Task: estimate the HSE06 hybrid DFT result for Sn₂InAu₈ (C2/m, #12) (ε_biax = -2.25% in the (001) plane, all other strains zero).
Answer: density of states within about 0.4 eV of the Fermi level 0.254 states/eV per atom

Q: What does rMS-RPBEl give for VFe5Cu2 (I4/mmm) (remark: doubtful)?
A: The density of states within about 0.2 eV of the Fermi level is 0.699 states/eV per atom, the spin polarisation near the Fermi level is -35.37 % and the largest spin moment on one atom is 2.516 μB.